Computed values

According to LDA, Ti₂InN MAX phase has a volume per atom of 13.6 Å³ per atom.

At the HSE06, as a correction to r2SCAN level, the (010) surface of BaPbGeO₄ in P2₁2₁2₁, #19 (remark: about 0.8 eV less on a face of like energy) shows a depth of the HSE06 conduction band minimum below the vacuum level of 2.25 eV and an ionization energy of the lowest-energy surface (HSE06) of 7.02 eV.